First-principles data

Crystal & Space group & Case & Theory & Remark & Surface energy [J/m²] \\
\hline
monoclinic LaV$_3$O$_9$(010) & #11 & - & r2SCAN & - & 0.53 \\
CaFe6Ga6 & Immm & (110) surface & r2SCAN & - & 1.56 \\
ReRh2Pt2 & C2/m & (101) surface & r2SCAN & - & 2.53 \\
orthorhombic MnFe(100) & #51 & - & r2SCAN & - & 1.82 \\
In3CrO6 & R-3 & (11-23) surface & r2SCAN & may be polar & 1.41 \\
orthorhombic Mo$_3$Mn$_3$B$_8$(111) & #25 & - & r2SCAN & - & 2.15 \\
monoclinic NdCI(001) & #12 & - & r2SCAN+rVV10 & - & 0.12 \\
orthorhombic Mg$_5$Se$_4$S(105) & #71 & - & r2SCAN+rVV10 & - & 0.53 \\